{"formula": "calcium magnesium antimonide (CaMgSb2)", "sg": "Pmmn, no. 59", "case": "(1 0 0) surface plane, t_film = 8.7 Å", "xc": "HISS", "IP [eV]": 4.09}
{"formula": "Ti3Zn2Ga intermetallic", "sg": "P4/mmm, no. 123", "case": "(1 1 0) surface plane, t_film = 7.9 Å", "xc": "r²SCAN", "surface energy γ [J m-2]": 1.79}
{"formula": "Cs2PdH2", "sg": "I4/mmm", "case": "Rb substituting for Cs, 1 in 10", "xc": "optB88-vdW", "remark": "doubtful: it includes the strain energy of another functional's geometry", "substitutional energy [eV]": 0.07}
{"formula": "Au8Ga3Sn2 intermetallic", "sg": "C2/m, no. 12", "xc": "PBEsol", "enthalpy of formation [eV atom⁻¹]": -0.10}